PBEsol gives RhPt2Zn (P4/mmm) a bulk resistivity at room temperature of 9.8 micro-ohm cm.
r2SCAN predicts that Ag5In (R32, #155) has a bulk resistivity at room temperature of 4.9 micro-ohm cm.